Calculations on the (001) surface of intermetallic Pt₈In (I4/mmm) (film thickness 5.9 Å) with mBEEF (remark: doubtful: it includes the strain energy of another functional's geometry) yield a surface energy σ of 1.9 J m-2.